Calculated properties

DFT (r2SCAN) run on Li2BaCd2Ge2 in R-3m, #166, substitutional lead impurity at the germanium site, site fraction 1/8 finished: DOS within ~0.4 eV of E_F = 0.222 states/eV per atom
DFT-PBEsol run on Ti5Mo3 (110) surface in P4/mmm, #123, 9.0 Å thick finished: DOS within ~0.2 eV of E_F = 1.435 states/eV per atom
hybrid DFT (HSE06) run on TiIrAu (100) surface in C2/m, #12, 17.4 Å thick (remark: doubtful: it includes the strain energy of another functional's geometry) finished: surface energy = 2.01 J/m^2
B3PW91 run on CaPd3S4 in Pm-3n, #223, neutral calcium-site vacancy, supercell of 32 atoms (remark: doubtful: the step to a band edge, which was taken from another method's bands, may not hold here) finished: computed energy gap between occupied and unoccupied states = 0.000 eV
GFN1-xTB (tight binding) run on ordered MoS0.5Se1.5, substitutional arsenic impurity at the selenium site (site 2 of 3) in a sheet, site fraction 1/18 finished: computed width of the largest electronic gap close to E_F = 1.300 eV, computed energy gap between occupied and unoccupied states = 0.000 eV
r2SCAN+rVV10 run on CoNi2Cu (11-20) surface in R-3m, #166, 4.9 Å thick finished: electron work function = 4.50 eV
hybrid DFT (HSE06) run on RbHgBr3 (001) surface in C2/m, #12, 10.2 Å thick finished: ⟨d_NN⟩ = 2.785 angstrom, slab thickness d between the centres of the outermost atoms = 8.054 angstrom, minimum atomic pair distance r_min = 2.556 angstrom
r2SCAN+D3(BJ) run on ThSe2Cl2 in C2/m, #12, nanosheet, number of layers: 2 finished: computed band gap = 1.76 eV
DFT-PBEsol run on CaLa2Cu3 in P4/mmm, #123, substitutional hafnium impurity at the lanthanum site, site fraction 1/8 finished: DOS within ~0.4 eV of E_F = 0.813 states/eV per atom
DFT (r2SCAN) run on Mg2LaZn2, thin film exposing the (100) face, ≈9-Å-thick layer with the outermost La substituted by Sc, indices in the ordered crystal's lattice basis finished: DOS within ~0.2 eV of E_F = 0.668 states/eV per atom
MACE-MPA-0 (machine-learned potential) run on Sr5Ga9 in R-3m, #166, substitutional potassium impurity at the strontium site (16-fold site), site fraction 1/10 finished: ΔE_sub = 1.14 eV
rVV10 run on ordered WS0.5Se1.5 in P3m1, #156, neutral selenium-on-sulfur antisite (site 2 of 2), pure-element reservoirs, 48-atom supercell finished: formation energy = 0.60 eV